{"compound": "FePt2", "space_group": "I4/mmm", "system": "(001) slab, 17.0 Å slab", "method": "HSE12s", "remark": "doubtful: it includes the strain energy of another functional's geometry", "surface formation energy [J/m2]": 1.35}